Relaxed structures from a DFT study of the reaction WF6 → WF5* + F* (dissociative adsorption) on bare monoclinic WO3(001)

They can include metastable forms and reference structures, such as a clean host or a free molecule. Learned potentials proposed many of the starting structures, and made any amorphous part.

A slab (F6O96W33), relaxed in r2SCAN+rVV10 with the first 64 atoms held:
135
Lattice="10.4162 0 0 -0.0416 10.4161 0 0 0 32.5" pbc="T T F"
O 4.424 1.112 6
O 9.318 1.441 6.007
O 9.612 6.32 6
O 4.089 6.649 6.007
W 4.149 1.048 7.661
W 9.277 1.123 7.662
O 8.126 4.812 7.746
O 2.88 4.854 7.699
W 4.048 6.331 7.662
W 9.336 6.256 7.661
O 2.897 10.02 7.746
O 8.067 10.062 7.699
O 2.665 2.281 7.782
O 5.561 5.127 7.781
O 7.852 7.489 7.782
O 0.332 10.335 7.781
O 7.856 2.3 8.171
O 0.109 2.528 8.24
O 5.28 2.561 8.194
O 0.368 5.108 8.168
O 2.628 7.508 8.171
O 5.297 7.737 8.24
O 0.051 7.769 8.194
O 5.555 10.316 8.168
W 1.564 3.659 8.407
W 6.673 3.763 8.408
W 6.751 8.867 8.407
W 1.444 8.971 8.408
O 9.296 0.739 9.964
O 3.805 1.02 9.976
O 4.067 5.947 9.964
O 8.992 6.228 9.976
O 1.916 3.687 10.095
O 6.723 4.072 10.104
O 7.103 8.895 10.095
O 1.494 9.28 10.104
W 4.215 0.994 11.665
W 9.344 1.102 11.664
O 0.459 2.131 11.727
O 5.624 2.179 11.666
O 8.207 2.538 11.728
O 0.05 4.708 11.725
W 9.402 6.202 11.665
W 4.115 6.31 11.664
O 5.646 7.339 11.727
O 0.395 7.387 11.666
O 2.979 7.746 11.728
O 5.237 9.916 11.725
O 3.039 2.491 12.233
O 5.211 4.751 12.222
O 2.626 5.152 12.223
O 8.226 7.699 12.233
O -0.018 9.959 12.222
O 7.813 10.36 12.223
W 1.601 3.622 12.293
W 6.707 3.693 12.293
O 7.883 5.107 12.284
W 6.788 8.83 12.293
W 1.478 8.902 12.293
O 2.654 10.315 12.284
O 4.554 1.029 13.857
O 9.432 1.367 13.868
O 9.741 6.237 13.857
O 4.203 6.575 13.868
O 6.738 3.253 13.977
O 1.201 3.59 13.987
O 1.51 8.461 13.976
O 6.388 8.798 13.988
W 9.462 0.919 15.549
W 4.233 6.127 15.55
W 9.339 6.197 15.549
W 4.153 0.99 15.554
O 2.726 2.137 15.612
O 3.061 4.721 15.551
O 8.323 4.671 15.609
O 5.74 5.083 15.622
O 7.908 7.337 15.606
O 3.091 9.883 15.62
O 8.25 9.927 15.55
O 0.511 10.292 15.622
O 7.971 2.085 16.116
O 5.3 2.491 16.129
O 0.484 5.126 16.116
O 2.74 7.295 16.114
O 0.064 7.699 16.119
O 5.673 10.331 16.124
O 0.134 2.441 16.182
W 6.824 3.515 16.18
W 1.537 3.622 16.179
O 5.319 7.649 16.184
W 1.59 8.72 16.18
W 6.725 8.826 16.176
O 9.45 0.54 17.732
O 3.833 0.94 17.749
O 4.211 5.744 17.729
O 9.021 6.136 17.751
O 1.95 3.607 17.869
O 6.894 3.898 17.876
O 7.161 8.793 17.86
O 1.633 9.078 17.881
W 9.505 0.853 19.428
W 4.214 0.958 19.433
W 4.269 6.059 19.425
W 9.373 6.158 19.44
O 5.659 2.106 19.516
O 0.476 2.054 19.638
O 0.4 7.294 19.624
O 5.655 7.257 19.635
O 5.356 9.905 19.571
O 8.318 2.315 19.675
O 0.151 4.711 19.669
O 3.074 7.514 19.665
O 3.086 2.339 20.049
O 5.373 4.691 20.054
O 2.812 5.017 20.109
O 8.261 7.534 20.076
O 0.143 9.904 20.069
O 2.827 10.167 20.103
O 7.998 10.224 20.093
W 6.891 3.488 20.162
W 1.616 3.568 20.173
O 8.059 4.965 20.17
W 1.668 8.704 20.173
W 6.793 8.783 20.153
F 4.701 0.904 21.812
O 6.802 3.134 21.813
O 1.327 3.501 21.836
O 1.647 8.408 21.837
O 6.463 8.758 21.811
F 2.276 0.913 22.733
F 3.9 2.873 23.268
W 3.921 1.06 23.527
F 3.957 9.653 23.669
F 5.603 1.174 24.239
F 3.155 1.228 25.171

A slab (F6O96W33), relaxed in r2SCAN+rVV10 with the first 64 atoms held:
135
Lattice="10.4162 0 0 -0.0416 10.4161 0 0 0 32.5" pbc="T T F"
O 4.424 1.112 6
O 9.318 1.441 6.007
O 9.612 6.32 6
O 4.089 6.649 6.007
W 4.149 1.048 7.661
W 9.277 1.123 7.662
O 8.126 4.812 7.746
O 2.88 4.854 7.699
W 4.048 6.331 7.662
W 9.336 6.256 7.661
O 2.897 10.02 7.746
O 8.067 10.062 7.699
O 2.665 2.281 7.782
O 5.561 5.127 7.781
O 7.852 7.489 7.782
O 0.332 10.335 7.781
O 7.856 2.3 8.171
O 0.109 2.528 8.24
O 5.28 2.561 8.194
O 0.368 5.108 8.168
O 2.628 7.508 8.171
O 5.297 7.737 8.24
O 0.051 7.769 8.194
O 5.555 10.316 8.168
W 1.564 3.659 8.407
W 6.673 3.763 8.408
W 6.751 8.867 8.407
W 1.444 8.971 8.408
O 9.296 0.739 9.964
O 3.805 1.02 9.976
O 4.067 5.947 9.964
O 8.992 6.228 9.976
O 1.916 3.687 10.095
O 6.723 4.072 10.104
O 7.103 8.895 10.095
O 1.494 9.28 10.104
W 4.215 0.994 11.665
W 9.344 1.102 11.664
O 0.459 2.131 11.727
O 5.624 2.179 11.666
O 8.207 2.538 11.728
O 0.05 4.708 11.725
W 9.402 6.202 11.665
W 4.115 6.31 11.664
O 5.646 7.339 11.727
O 0.395 7.387 11.666
O 2.979 7.746 11.728
O 5.237 9.916 11.725
O 3.039 2.491 12.233
O 5.211 4.751 12.222
O 2.626 5.152 12.223
O 8.226 7.699 12.233
O -0.018 9.959 12.222
O 7.813 10.36 12.223
W 1.601 3.622 12.293
W 6.707 3.693 12.293
O 7.883 5.107 12.284
W 6.788 8.83 12.293
W 1.478 8.902 12.293
O 2.654 10.315 12.284
O 4.554 1.029 13.857
O 9.432 1.367 13.868
O 9.741 6.237 13.857
O 4.203 6.575 13.868
O 6.736 3.25 13.975
O 1.201 3.59 13.992
O 1.5 8.46 13.975
O 6.377 8.798 13.984
W 4.141 0.983 15.547
O 3.063 4.715 15.535
W 4.228 6.13 15.549
W 9.323 6.203 15.546
O 8.238 9.929 15.529
W 9.447 0.916 15.56
O 2.719 2.133 15.603
O 8.316 4.675 15.607
O 5.736 5.085 15.611
O 7.898 7.344 15.585
O 3.082 9.875 15.596
O 0.501 10.291 15.645
O 7.972 2.098 16.119
O 5.292 2.485 16.122
O 0.482 5.122 16.113
O 2.731 7.284 16.095
O 0.058 7.696 16.123
O 5.666 10.332 16.115
O 0.147 2.443 16.198
W 6.807 3.517 16.173
W 1.534 3.629 16.156
O 5.314 7.648 16.189
W 1.585 8.716 16.178
W 6.717 8.83 16.171
O 9.391 0.528 17.744
O 3.819 0.9 17.717
O 4.204 5.748 17.739
O 8.992 6.158 17.725
O 7.16 8.809 17.85
O 1.998 3.647 17.855
O 6.842 3.917 17.864
O 1.674 9.052 17.878
O 0.537 2.072 19.32
W 4.183 0.922 19.404
W 9.537 0.902 19.437
W 4.307 6.079 19.433
W 9.351 6.16 19.413
O 8.288 2.345 19.527
O 5.621 2.083 19.58
O 0.158 4.697 19.55
O 0.406 7.266 19.63
O 5.673 7.267 19.584
O 5.358 9.915 19.613
O 3.073 7.473 19.733
O 3.069 2.314 19.989
W 1.618 3.568 19.982
O 8.272 7.543 20.042
O 0.177 9.898 19.987
W 6.894 3.465 20.14
O 5.373 4.699 20.088
O 2.802 4.968 20.119
O 8.072 4.962 20.138
O 2.86 10.137 20.129
O 8.008 10.236 20.104
W 1.646 8.688 20.192
W 6.831 8.818 20.16
F 9.725 1.511 21.558
O 1.144 3.288 21.647
O 6.892 3.098 21.784
O 6.497 8.718 21.81
O 1.578 8.408 21.85
F 1.626 0.954 22.401
F 9.549 3.425 23.008
W 0.35 2.056 23.198
F 10.049 0.42 23.632
F 1.87 2.808 23.911
F 10.301 2.274 24.972

A slab (F6O96W33), relaxed in r2SCAN+rVV10 with the first 64 atoms held:
135
Lattice="10.4162 0 0 -0.0416 10.4161 0 0 0 32.5" pbc="T T F"
O 4.424 1.112 6
O 9.318 1.441 6.007
O 9.612 6.32 6
O 4.089 6.649 6.007
W 4.149 1.048 7.661
W 9.276 1.123 7.662
O 8.126 4.812 7.746
O 2.88 4.854 7.699
W 4.048 6.331 7.662
W 9.336 6.256 7.661
O 2.897 10.02 7.746
O 8.067 10.062 7.699
O 2.665 2.281 7.782
O 5.56 5.126 7.781
O 7.852 7.489 7.782
O 0.332 10.335 7.781
O 7.856 2.3 8.171
O 0.109 2.528 8.24
O 5.28 2.56 8.194
O 0.368 5.108 8.168
O 2.628 7.508 8.171
O 5.297 7.736 8.24
O 0.051 7.768 8.194
O 5.555 10.316 8.168
W 1.564 3.659 8.407
W 6.672 3.763 8.408
W 6.751 8.867 8.407
W 1.444 8.971 8.408
O 9.296 0.739 9.964
O 3.805 1.02 9.976
O 4.067 5.947 9.964
O 8.992 6.228 9.976
O 1.916 3.687 10.095
O 6.723 4.072 10.104
O 7.103 8.895 10.095
O 1.494 9.28 10.104
W 4.214 0.994 11.665
W 9.344 1.102 11.664
O 0.459 2.131 11.727
O 5.624 2.179 11.666
O 8.207 2.538 11.728
O 0.05 4.708 11.725
W 9.402 6.202 11.665
W 4.115 6.31 11.664
O 5.646 7.339 11.727
O 0.395 7.387 11.666
O 2.978 7.746 11.728
O 5.237 9.916 11.725
O 3.039 2.491 12.233
O 5.211 4.751 12.222
O 2.626 5.152 12.223
O 8.226 7.699 12.233
O -0.018 9.959 12.222
O 7.813 10.36 12.223
W 1.601 3.622 12.293
W 6.707 3.694 12.293
O 7.883 5.107 12.284
W 6.788 8.83 12.293
W 1.478 8.902 12.293
O 2.654 10.315 12.284
O 4.554 1.029 13.857
O 9.432 1.367 13.868
O 9.741 6.237 13.857
O 4.203 6.575 13.868
O 6.738 3.254 13.977
O 1.202 3.59 13.987
O 1.509 8.462 13.977
O 6.388 8.798 13.988
W 4.232 6.13 15.55
W 9.34 6.196 15.55
W 9.461 0.922 15.55
W 4.153 0.989 15.554
O 2.726 2.137 15.613
O 3.06 4.722 15.552
O 8.321 4.672 15.61
O 5.738 5.083 15.623
O 7.909 7.338 15.607
O 3.089 9.884 15.62
O 8.249 9.929 15.55
O 0.51 10.292 15.623
O 7.971 2.088 16.115
O 5.3 2.49 16.13
O 0.484 5.125 16.116
O 2.739 7.297 16.112
O 0.064 7.698 16.119
O 5.672 10.331 16.123
O 0.135 2.441 16.182
W 6.822 3.516 16.18
W 1.539 3.621 16.179
O 5.32 7.648 16.184
W 1.588 8.722 16.18
W 6.727 8.826 16.176
O 9.449 0.541 17.732
O 4.209 5.746 17.73
O 3.833 0.939 17.75
O 9.023 6.136 17.751
O 1.951 3.608 17.869
O 6.893 3.899 17.877
O 7.162 8.795 17.86
O 1.632 9.078 17.882
W 9.505 0.855 19.428
W 4.214 0.954 19.435
W 4.269 6.061 19.425
W 9.374 6.155 19.44
O 5.658 2.108 19.519
O 0.476 2.055 19.636
O 0.4 7.295 19.631
O 5.655 7.259 19.633
O 5.355 9.905 19.57
O 8.318 2.318 19.675
O 0.151 4.711 19.664
O 3.073 7.517 19.669
O 3.087 2.341 20.052
O 5.372 4.694 20.054
O 2.811 5.019 20.108
O 8.262 7.536 20.076
O 0.141 9.906 20.069
O 2.825 10.17 20.103
O 7.997 10.227 20.092
W 6.889 3.488 20.162
W 1.619 3.566 20.171
O 8.057 4.967 20.168
W 1.666 8.703 20.176
W 6.796 8.782 20.153
F 4.704 0.897 21.811
O 6.803 3.136 21.813
O 1.324 3.503 21.834
O 1.648 8.413 21.84
O 6.464 8.756 21.81
F 2.293 0.94 22.754
F 3.919 2.926 23.191
W 3.944 1.126 23.527
F 3.98 9.727 23.752
F 5.634 1.265 24.214
F 3.193 1.37 25.169

A slab (F6O96W33), relaxed in r2SCAN+rVV10 with the first 64 atoms held:
135
Lattice="10.4162 0 0 -0.0416 10.4161 0 0 0 32.5" pbc="T T F"
O 4.424 1.112 6
O 9.318 1.441 6.007
O 9.612 6.32 6
O 4.089 6.649 6.007
W 4.149 1.048 7.661
W 9.277 1.123 7.662
O 8.126 4.812 7.746
O 2.88 4.854 7.699
W 4.048 6.331 7.662
W 9.336 6.256 7.661
O 2.897 10.02 7.746
O 8.067 10.062 7.699
O 2.665 2.281 7.782
O 5.561 5.127 7.781
O 7.852 7.489 7.782
O 0.332 10.335 7.781
O 7.856 2.3 8.171
O 0.109 2.528 8.24
O 5.28 2.561 8.194
O 0.368 5.108 8.168
O 2.628 7.508 8.171
O 5.297 7.737 8.24
O 0.051 7.769 8.194
O 5.555 10.316 8.168
W 1.564 3.659 8.407
W 6.673 3.763 8.408
W 6.751 8.867 8.407
W 1.444 8.971 8.408
O 9.296 0.739 9.964
O 3.805 1.02 9.976
O 4.067 5.947 9.964
O 8.992 6.228 9.976
O 1.916 3.687 10.095
O 6.723 4.072 10.104
O 7.103 8.895 10.095
O 1.494 9.28 10.104
W 4.215 0.994 11.665
W 9.344 1.102 11.664
O 0.459 2.131 11.727
O 5.624 2.179 11.666
O 8.207 2.538 11.728
O 0.05 4.708 11.725
W 9.402 6.202 11.665
W 4.115 6.31 11.664
O 5.646 7.339 11.727
O 0.395 7.387 11.666
O 2.979 7.746 11.728
O 5.237 9.916 11.725
O 3.039 2.491 12.233
O 5.211 4.751 12.222
O 2.626 5.152 12.223
O 8.226 7.699 12.233
O -0.018 9.959 12.222
O 7.813 10.36 12.223
W 1.601 3.622 12.293
W 6.707 3.693 12.293
O 7.883 5.107 12.284
W 6.788 8.83 12.293
W 1.478 8.902 12.293
O 2.654 10.315 12.284
O 4.554 1.029 13.857
O 9.432 1.367 13.868
O 9.741 6.237 13.857
O 4.203 6.575 13.868
O 6.745 3.247 13.971
O 1.175 3.605 13.992
O 1.509 8.454 13.971
O 6.366 8.808 13.98
W 4.136 1.003 15.546
O 2.693 2.114 15.539
O 3.07 4.692 15.478
W 4.239 6.116 15.542
O 8.234 9.918 15.543
W 9.451 0.895 15.577
O 8.332 4.686 15.631
O 5.749 5.09 15.568
W 9.31 6.239 15.554
O 7.876 7.345 15.558
O 3.1 9.866 15.596
O 0.51 10.289 15.628
O 7.959 2.097 16.107
O 5.277 2.5 16.095
W 1.52 3.641 16.058
O 0.498 5.131 16.126
O 2.719 7.255 16.086
O 0.058 7.711 16.109
O 5.659 10.344 16.137
O 0.144 2.469 16.159
W 6.818 3.517 16.154
O 5.29 7.652 16.166
W 1.613 8.712 16.163
W 6.69 8.838 16.166
O 9.424 0.595 17.725
O 3.782 0.968 17.72
O 4.22 5.695 17.692
O 9.002 6.239 17.745
O 2.084 3.587 17.778
O 6.815 3.935 17.836
O 7.111 8.759 17.843
O 1.728 9.061 17.855
O 0.602 1.994 19.34
O 0.15 4.626 19.313
W 4.156 0.992 19.41
O 8.315 2.368 19.414
W 4.246 5.945 19.407
W 9.358 6.248 19.446
W 9.424 0.718 19.513
O 5.643 2.056 19.534
O 0.501 7.229 19.516
O 5.679 7.2 19.623
W 1.516 3.49 19.658
O 3.17 7.519 19.727
O 5.263 9.894 19.653
O 2.755 4.996 19.943
O 0.143 9.773 19.867
O 7.88 10.192 19.95
O 3.096 2.384 20.049
O 5.378 4.662 20.041
O 8.301 7.61 20.04
W 6.986 3.439 20.07
O 8.078 4.979 20.067
W 1.725 8.658 20.14
W 6.653 8.716 20.14
O 2.795 10.209 20.131
F 9.647 1.321 21.308
O 1.082 3.637 21.555
F 10.084 5.829 21.619
O 6.972 3.06 21.713
O 1.573 8.394 21.797
O 6.447 8.689 21.812
F 2.092 5.713 22.734
W 0.559 4.702 22.943
F 9.375 3.836 23.16
F -0.018 6.009 24.116
F 1.327 3.707 24.259

A slab (F6O96W33), relaxed in r2SCAN+rVV10 with the first 64 atoms held:
135
Lattice="10.4162 0 0 -0.0416 10.4161 0 0 0 32.5" pbc="T T F"
O 4.424 1.112 6
O 9.318 1.441 6.007
O 9.612 6.32 6
O 4.089 6.649 6.007
W 4.149 1.048 7.661
W 9.277 1.123 7.662
O 8.126 4.812 7.746
O 2.88 4.854 7.699
W 4.048 6.331 7.662
W 9.336 6.256 7.661
O 2.897 10.02 7.746
O 8.067 10.062 7.699
O 2.665 2.281 7.782
O 5.561 5.127 7.781
O 7.852 7.489 7.782
O 0.332 10.335 7.781
O 7.856 2.3 8.171
O 0.109 2.528 8.24
O 5.28 2.561 8.194
O 0.368 5.108 8.168
O 2.628 7.508 8.171
O 5.297 7.737 8.24
O 0.051 7.769 8.194
O 5.555 10.316 8.168
W 1.564 3.659 8.407
W 6.673 3.763 8.408
W 6.751 8.867 8.407
W 1.444 8.971 8.408
O 9.296 0.739 9.964
O 3.805 1.02 9.976
O 4.067 5.947 9.964
O 8.992 6.228 9.976
O 1.916 3.687 10.095
O 6.723 4.072 10.104
O 7.103 8.895 10.095
O 1.494 9.28 10.104
W 4.215 0.994 11.665
W 9.344 1.102 11.664
O 0.459 2.131 11.727
O 5.624 2.179 11.666
O 8.207 2.538 11.728
O 0.05 4.708 11.725
W 9.402 6.202 11.665
W 4.115 6.31 11.664
O 5.646 7.339 11.727
O 0.395 7.387 11.666
O 2.979 7.746 11.728
O 5.237 9.916 11.725
O 3.039 2.491 12.233
O 5.211 4.751 12.222
O 2.626 5.152 12.223
O 8.226 7.699 12.233
O -0.018 9.959 12.222
O 7.813 10.36 12.223
W 1.601 3.622 12.293
W 6.707 3.693 12.293
O 7.883 5.107 12.284
W 6.788 8.83 12.293
W 1.478 8.902 12.293
O 2.654 10.315 12.284
O 4.554 1.029 13.857
O 9.432 1.367 13.868
O 9.741 6.237 13.857
O 4.203 6.575 13.868
O 6.744 3.247 13.971
O 1.175 3.605 13.992
O 1.509 8.454 13.971
O 6.366 8.808 13.98
W 4.135 1 15.546
O 2.694 2.115 15.539
O 3.07 4.692 15.478
W 4.239 6.116 15.542
O 8.234 9.918 15.543
W 9.451 0.896 15.577
O 8.332 4.686 15.629
O 5.749 5.09 15.568
W 9.309 6.236 15.553
O 7.877 7.345 15.559
O 3.099 9.866 15.594
O 0.51 10.288 15.628
O 7.959 2.098 16.106
O 5.276 2.5 16.096
W 1.52 3.64 16.058
O 0.498 5.13 16.126
O 2.719 7.255 16.086
O 0.058 7.71 16.111
O 5.658 10.344 16.137
O 0.145 2.469 16.159
W 6.816 3.515 16.154
O 5.29 7.652 16.166
W 1.611 8.71 16.163
W 6.69 8.838 16.166
O 9.423 0.594 17.724
O 3.78 0.967 17.72
O 4.22 5.695 17.691
O 9 6.238 17.747
O 2.084 3.587 17.778
O 6.816 3.936 17.836
O 7.112 8.759 17.843
O 1.728 9.061 17.854
O 0.602 1.994 19.338
O 0.15 4.626 19.313
W 4.156 0.992 19.409
O 8.315 2.368 19.413
W 4.246 5.944 19.407
W 9.358 6.247 19.447
W 9.424 0.718 19.513
O 5.643 2.056 19.531
O 0.5 7.229 19.516
O 5.679 7.2 19.623
W 1.516 3.489 19.657
O 3.17 7.519 19.726
O 5.263 9.894 19.65
O 2.755 4.996 19.942
O 0.143 9.773 19.867
O 3.095 2.383 20.049
O 5.378 4.662 20.04
O 8.3 7.609 20.041
O 7.88 10.191 19.95
W 6.986 3.439 20.07
O 8.079 4.978 20.069
W 1.725 8.658 20.139
W 6.653 8.716 20.139
O 2.795 10.208 20.132
F 9.647 1.322 21.307
O 1.081 3.636 21.554
F 10.085 5.829 21.619
O 6.97 3.057 21.712
O 1.573 8.392 21.796
O 6.445 8.691 21.811
F 2.093 5.711 22.733
W 0.56 4.7 22.942
F 9.374 3.837 23.158
F -0.015 6.007 24.117
F 1.326 3.702 24.257

A slab (F6O96W33), relaxed in r2SCAN+rVV10 with the first 64 atoms held:
135
Lattice="10.4162 0 0 -0.0416 10.4161 0 0 0 32.5" pbc="T T F"
O 4.424 1.112 6
O 9.318 1.441 6.007
O 9.612 6.32 6
O 4.089 6.649 6.007
W 4.149 1.048 7.661
W 9.276 1.123 7.662
O 8.126 4.812 7.746
O 2.88 4.854 7.699
W 4.048 6.331 7.662
W 9.336 6.256 7.661
O 2.897 10.02 7.746
O 8.067 10.062 7.699
O 2.665 2.281 7.782
O 5.56 5.126 7.781
O 7.852 7.489 7.782
O 0.332 10.335 7.781
O 7.856 2.3 8.171
O 0.109 2.528 8.24
O 5.28 2.56 8.194
O 0.368 5.108 8.168
O 2.628 7.508 8.171
O 5.297 7.736 8.24
O 0.051 7.768 8.194
O 5.555 10.316 8.168
W 1.564 3.659 8.407
W 6.672 3.763 8.408
W 6.751 8.867 8.407
W 1.444 8.971 8.408
O 9.296 0.739 9.964
O 3.805 1.02 9.976
O 4.067 5.947 9.964
O 8.992 6.228 9.976
O 1.916 3.687 10.095
O 6.723 4.072 10.104
O 7.103 8.895 10.095
O 1.494 9.28 10.104
W 4.214 0.994 11.665
W 9.344 1.102 11.664
O 0.459 2.131 11.727
O 5.624 2.179 11.666
O 8.207 2.538 11.728
O 0.05 4.708 11.725
W 9.402 6.202 11.665
W 4.115 6.31 11.664
O 5.646 7.339 11.727
O 0.395 7.387 11.666
O 2.978 7.746 11.728
O 5.237 9.916 11.725
O 3.039 2.491 12.233
O 5.211 4.751 12.222
O 2.626 5.152 12.223
O 8.226 7.699 12.233
O -0.018 9.959 12.222
O 7.813 10.36 12.223
W 1.601 3.622 12.293
W 6.707 3.694 12.293
O 7.883 5.107 12.284
W 6.788 8.83 12.293
W 1.478 8.902 12.293
O 2.654 10.315 12.284
O 4.554 1.029 13.857
O 9.432 1.367 13.868
O 9.741 6.237 13.857
O 4.203 6.575 13.868
O 6.737 3.258 13.974
O 1.186 3.594 13.996
O 1.498 8.461 13.972
O 6.366 8.805 13.981
W 4.145 0.987 15.549
O 3.072 4.686 15.477
W 4.217 6.125 15.545
O 7.875 7.336 15.541
O 8.239 9.915 15.534
W 9.433 0.904 15.578
O 2.7 2.102 15.57
O 8.327 4.684 15.635
O 5.737 5.1 15.598
W 9.311 6.23 15.555
O 3.101 9.86 15.586
O 0.504 10.303 15.643
O 7.951 2.106 16.097
O 5.275 2.497 16.091
W 1.523 3.632 16.066
O 0.512 5.13 16.114
O 2.705 7.266 16.067
O 0.051 7.715 16.113
O 5.677 10.337 16.137
O 0.143 2.475 16.165
W 6.799 3.527 16.162
O 5.287 7.656 16.174
W 1.594 8.728 16.159
W 6.699 8.82 16.162
O 9.381 0.639 17.731
O 3.844 0.917 17.722
O 4.14 5.747 17.692
O 9.026 6.213 17.721
O 2.086 3.578 17.793
O 7.171 8.72 17.826
O 1.728 9.086 17.849
O 6.776 3.917 17.851
O 0.563 2.024 19.342
O 0.156 4.62 19.291
W 4.276 0.806 19.398
W 4.155 6.045 19.398
W 9.483 6.086 19.396
W 9.306 0.848 19.509
O 8.223 2.382 19.465
O 0.493 7.259 19.49
O 5.331 9.8 19.502
O 5.698 7.165 19.575
O 5.612 2.037 19.653
W 1.666 3.375 19.694
O 3.141 7.571 19.7
O 2.718 5.015 19.946
O 0.131 9.854 19.873
O 7.872 10.174 19.943
O 3.108 2.355 20.049
O 8.039 4.986 20.04
W 6.848 3.546 20.129
O 5.306 4.696 20.067
O 8.362 7.531 20.113
W 6.83 8.553 20.122
W 1.597 8.748 20.132
O 2.827 10.224 20.168
F 9.631 1.33 21.328
O 1.098 3.617 21.538
F 10.096 5.812 21.62
O 6.899 3.207 21.778
O 1.491 8.428 21.783
O 6.458 8.633 21.766
F 2.096 5.703 22.718
W 0.57 4.681 22.929
F 9.388 3.813 23.145
F 0.003 5.965 24.129
F 1.352 3.67 24.226
